Computed values

compound & symmetry & case & functional & remark & result \\
\hline
Al(Me-amd)(C$_{2}$H$_{5}$)$_{2}$ adsorbate on Al-terminated Ni$_{2}$Al$_{3}$(10$\bar{1}$1) & - & Me-amd: N,N'-dimethylacetamidinate & r²SCAN+rVV10//rev-vdW-DF2 & the same calculation in rev-vdW-DF2 missed its lab check on binding energies & adsorption Gibbs free energy ΔG$_{ads}$(T, p) at T = 200 °C and p = 10 Pa, harmonic approximation -0.67 eV; adsorption Gibbs free energy ΔG$_{ads}$(T, p) at T = 300 °C and p = 10 Pa, harmonic approximation -0.30 eV; adsorption Gibbs free energy ΔG$_{ads}$(T, p) at T = 400 °C and p = 10 Pa, harmonic approximation 0.07 eV \\
MoSi$_{2}$ (moly disilicide) & I4/mmm, tetragonal & vacancy-mediated antimony diffusion, Si sublattice, paired with V_Si, rich limits at the elemental references or the onset of spontaneous vacancy formation, other compounds not considered & optB86b-vdW on r²SCAN geometries & the same calculation in r2SCAN missed its lab check; may not be converged with the cell's size; diffusion in real samples may be far faster & activation energy of diffusion with equilibrium vacancies, Mo-rich 1.57 eV; activation energy of diffusion with equilibrium vacancies, Si-rich 2.26 eV \\
alpha-quartz silicon(IV) oxide & P3$_{2}$21, trigonal & Na$_{i}$–Hf$_{Si}$ complex, M$_{tot}$ = 1 μ_B at q = 0, M$_{tot}$ = 0 μ_B at q = -1 & DD-r²SCAN & one charge is never the lowest (negative U) & ΔQ in the one-dimensional configuration coordinate diagram (0/-1) 16.44 amu^½ Å; maximum atomic displacement between charge states 0 and -1 1.52 angstrom \\
Al(CH3CH(CH2)CH3)(Me-amd) adsorbed on Al-terminated NiAl(100) & - & Me-amd: N,N'-dimethylacetamidinate & r²SCAN+rVV10//rev-vdW-DF2 & the same calculation in rev-vdW-DF2 missed its lab check & formation energy taking Al(s), CH$_{4}$(g), NH$_{3}$(g) and H$_{2}$(g) as the reference states 3.68 eV \\